Simulation summary

[HSE06] Cs2NaIrCl6 (cesium sodium iridium chloride) (Fm-3m, no. 225), +1.6% uniaxial strain along [110]: theoretical lowest direct band-gap energy E_dir = 3.063 eV